Computed values

As measured, PdMn (CuAuI type, P4/mmm) has an ordered moment of 4.4 μB (for Mn, 298 K, neutron diffraction). With r2SCAN+rVV10, we obtain for PdMn (space group No. 123) an average DOS within approximately ±0.4 eV of the Fermi level of 0.323 states/eV per atom, a highest spin moment of any atom of 4.218 μB and an orbital moment of the most magnetic element of 0.005 μB.